First-principles data

| Crystal | Space group | System | Method | Result |
|---|---|---|---|---|
| FeIrPt6 intermetallic | I4/mmm, tetragonal | (100) surface plane, 9.6 Å film | r²SCAN | density of states N(E) averaged over approximately EF ± 0.2 eV 0.919 states/eV per atom; spin polarization ratio near the Fermi energy 1.05 %; maximum spin magnetic moment on a single atom 3.606 μB |
| Y5Te (yttrium telluride) | - | thin (110)-oriented layer, about 13 Å thick, with Lu for the outermost Y | vdW-DF-cx | density of states N(E) averaged over approximately EF ± 0.2 eV 1.269 states/eV per atom |
| AgInSn3 intermetallic | C2/m, monoclinic | (001) surface plane, 11.6 Å film | LDA | density of states N(E) averaged over approximately EF ± 0.2 eV 0.399 states/eV per atom |
| Sr4Ca3 | I4/mmm | (110) surface, 9.7 Å film | r²SCAN | density of states N(E) averaged over approximately EF ± 0.2 eV 1.488 states/eV per atom |
| Ta2VRu5 intermetallic | Pbam, orthorhombic | (100) surface plane, 10.7 Å film | r²SCAN | density of states N(E) averaged over approximately EF ± 0.2 eV 0.677 states/eV per atom |
| PdYBC | P4/nmm, tetragonal | (100) surface plane, 9.3 Å film | r²SCAN+D3(BJ) | density of states N(E) averaged over approximately EF ± 0.2 eV 0.215 states/eV per atom |
| Y3RhNi intermetallic | P2_1/m, monoclinic | - | GGA-PBEsol | density of states N(E) averaged over approximately EF ± 0.2 eV 0.802 states/eV per atom; Voigt–Reuss–Hill shear modulus 20.60 GPa; VRH Young's modulus 56.56 GPa; Hill-averaged Poisson ratio 0.372; longitudinal sound speed in the polycrystalline material 3.976 km/s; transverse sound velocity vt of the polycrystalline aggregate 1.792 km/s |
| RuNi4Al5 intermetallic | P4/mmm, tetragonal | (110) surface plane, 8.3 Å film | r²SCAN | density of states N(E) averaged over approximately EF ± 0.2 eV 0.545 states/eV per atom |
| AuAg2Sn | I-4m2 | (100) surface, 8.6 Å film | GGA-PBEsol | density of states N(E) averaged over approximately EF ± 0.2 eV 0.370 states/eV per atom |
| Ru2CoCuAl2 | P4/mmm | - | optB86b-vdW | density of states N(E) averaged over approximately EF ± 0.2 eV 1.082 states/eV per atom |
| NbRu3Co2Al4 intermetallic | P4mm, tetragonal | - | BEEF-vdW | density of states N(E) averaged over approximately EF ± 0.2 eV 0.574 states/eV per atom |
| FeNbGe2 (iron niobium germanide) | P4/nmm, tetragonal | (100) surface plane, 7.2 Å film | HSE06 | density of states N(E) averaged over approximately EF ± 0.2 eV 0.333 states/eV per atom; spin polarization ratio near the Fermi energy 5.19 %; maximum spin magnetic moment on a single atom 2.992 μB |
| SrRuGa intermetallic | P4/nmm, tetragonal | (101) surface plane, 15.1 Å film | MS1 | density of states N(E) averaged over approximately EF ± 0.2 eV 0.505 states/eV per atom |
| Ta2IrAl3 intermetallic | P6_3/mmc, hexagonal | (10-10) surface plane, 4.4 Å film | HSE06 | density of states N(E) averaged over approximately EF ± 0.2 eV 0.566 states/eV per atom |
| SrPt2CuSi2 | P-3m1 | - | GGA-PBEsol | density of states N(E) averaged over approximately EF ± 0.2 eV 0.357 states/eV per atom |
| Ir3Si | I4/mcm | (101) surface, 10.9 Å film | rVV10 | density of states N(E) averaged over approximately EF ± 0.2 eV 0.798 states/eV per atom |